* 4H-CSi, N_i–N_i pair, 4H polytype, charge 0, on the C site with 4 Si at 1.89 Å: r²SCAN Bader charge of C (one atom 2.7 Å from the defect's centre) -2.77 e, Bader charge of Si (one atom 2.7 Å from the defect's centre) 2.84 e, Bader charge of Si (one atom 2.8 Å from the defect's centre) 2.71 e, Bader charge of Si (one atom 3.1 Å from the defect's centre) 2.77 e, Bader charge of C (one atom 3.2 Å from the defect's centre) -2.75 e, Bader charge of Si (one atom 3.4 Å from the defect's centre) 2.77 e
* (21-31) twin in hcp Ru with Al atoms at the boundary, substituting for Ru, 3.21 solute atoms per nm²: r2SCAN + Landauer transport (remark: this method missed its lab check on pure metals' clean boundaries; may not be converged) specific resistance added to the clean boundary's 0.183 fΩ m², specific resistance 0.950 fΩ m², mean electron reflection probability 59.0 %, Landauer conductance per area 0.6210 ×10¹⁵ S/m²
* non-crystalline Ga-Zn oxide of metal composition Ga:Zn = 5:1, O vacancy (charge +2): r²SCAN (remark: not checked against measurements; a learned potential made the glass; without the cell's charged background, about 0.2 eV higher per unit of positive charge; with the core hole its sign may differ; some sites include a lasting rearrangement of the glass) initial-state O 1s binding-energy shift (averaged over the O within 4 Å of the defect, relative to the same atoms without it, mean over 7 sites) 0.26 eV, initial-state O 1s binding-energy shift (averaged over the O within 4 Å of the defect, relative to the same atoms without it, lowest of 7 sites) -0.06 eV, initial-state O 1s binding-energy shift (averaged over the O within 4 Å of the defect, relative to the same atoms without it, highest of 7 sites) 0.44 eV
* InSb (No. 216), shear displacement of 1/6[11-2] across the (111) slip plane, in the glide set, under 2% tensile biaxial strain in the plane: LDA on r2SCAN geometries (remark: not checked against measurements) unstable stacking fault energy (relaxed only along the normal) 874 mJ/m², fault energy after the whole slip (relaxed only along the normal) 43.0 mJ/m²
* hydrogenated amorphous silicon carbonitride (SiCN:H) with 39% H (modelled as Si36N22C28H54), reaction Si-N + HBr → Si-Br + H-N of one molecule with one Si-N bond, at one 1.76 Å bond picked for a low transition state, with the attacked Si bonded to 1 H, 1 N and 2 C, and the leaving N to 3 Si at angles of 112° and 128° to the bond: PBE0-D3(BJ) on r2SCAN+rVV10 geometries (remark: the glass is a bond-switching model; the molecule is no longer intact at the start) calculated gap of the cell at Γ (with the molecule beside it, before it reacts) 5.55 eV
* 90° (011) domain wall with head-to-tail polarization in ferroelectric Pca2_1 ZrO2, a twin that exchanges b and c, by the operation (a,c,b): r2SCAN+rVV10 (remark: not checked against measurements) calculated band gap (of a single domain, on the supercell's k-mesh) 4.4 eV, calculated band gap (with the walls, on the supercell's k-mesh) 4.3 eV, valence band edge relative to a single domain's 0.05 eV, conduction band edge relative to a single domain's -0.01 eV, size of the potential step across the wall 0.20 eV
* first intermediate in HF-induced Si–O bond rupture in water for a Si(OH)2F–OSiH3 cluster representing SiO2, no further explicit waters, etchant at 1 mol/L, associative path; at this point: adduct: B3LYP-D4/C-PCM Si-O distance (bond to the leaving group) 1.630 Å
* a shorted capacitor of tetragonal (P4mm) BaTiO3 (001) between Co-ended CoAl(001) electrodes, 16 cation planes thick, ending in TiO2 below and BaO above, CsCl-type CoAl strained to fit the film, abrupt single-domain model, polarized toward the top interface: r2SCAN+rVV10 (remark: not checked against measurements; carriers spilled into the film in r2SCAN+rVV10, so barriers and fields reflect a pinned band edge, not the interface) out-of-plane zero-field polarization of the structure in the film's middle 25.4 μC/cm², electric displacement field in the film's middle 24.3 μC/cm²
* Si(100)-p(2×2) (clean, buckled dimers), P atom (bonded to 3 Cl, and to Si of the surface) of intact adsorbed PCl3, coverage 0.85 per nm²: r2SCAN on r2SCAN+rVV10 geometries (remark: at best metastable, as a reacted form is lower) Bader charge of P (ground state) 1.41 e
* amorphous InGaZnO_x (In/Ga/Zn molar ratio 3/1/2), O atom (bonded to 3 In and 1 Ga at 1.88 to 2.29 Å), defect-free, quenched sample 5: LAK on r2SCAN geometries (remark: such values missed their lab check; a learned potential made the glass) quadrupole coupling C_Q of ¹⁷O 1.70 MHz
* amorphous InGaZnO_x (In/Ga/Zn molar ratio 2/1/1), In atom (bonded to 6 O at 2.08 to 2.47 Å), defect-free, quenched sample 3: HSE06 on r2SCAN geometries (remark: such values missed their lab check, which had only other elements; a learned potential made the glass; the sign means little, as η is near 1) quadrupole coupling C_Q of ¹¹⁵In -236 MHz
* amorphous Ga-Zn oxide (Ga:Zn = 1:2), Zn atom (bonded to 4 O; 3.96 Å from the defect) at an O vacancy holding one H (charge -1; as H on metal; the missing O was bonded to 2 Ga and 1 Zn; nearest metals Ga at 1.6 Å, Ga at 1.7 Å, Zn at 2.1 Å, Zn at 2.6 Å and Zn at 3.5 Å): r²SCAN (remark: such values missed their lab check; a learned potential made the glass; metals trap two of the electrons, and in HSE06 such forms are almost never as stable as charge +1) quadrupole coupling C_Q of ⁶⁷Zn 33.1 MHz, field-gradient asymmetry η 0.82
* gas-phase dissociative ionization e⁻ + SiCl2(NEt2) → SiCl2⁺ + NEt2 + 2 e⁻: PBE0-D3(BJ)//ωB97X-D3(BJ) (remark: not checked against measurements) thermochemical threshold energy at 0 K 11.76 eV
* CH3O adsorbed on Sc/Si-terminated ScSi(010) (axes c < a < b): r2SCAN+rVV10//rev-vdW-DF2 (remark: the same calculation in rev-vdW-DF2 missed its lab check) formation energy (against CH4(g), H2O(g) and H2(g)) -0.64 eV
* rutile SnO2 (P42/mnm), Au on Sn's site, charge +1, no free-carrier scattering, 1e20 defects/cm³, averaged over directions: r2SCAN + T-matrix and Boltzmann transport (remark: this method missed its lab check on dopants that give free carriers; the defect's scattering is probably a little low) lattice thermal conductivity at 300 K (with only the defect's force-constant change) 41.3 W/(m K)
* HfO2 in non-crystalline form, reaction Hf-O + CH3OH → Hf-OCH3 + H-O of one molecule with one Hf-O bond, at one 2.12 Å bond picked as typical, with the attacked Hf bonded to 6 O, and the leaving O to 4 Hf at angles of 89°, 102° and 137° to the bond: r2SCAN+rVV10 (remark: a learned potential made the glass) calculated gap of the cell at Γ (before the molecule comes) 4.43 eV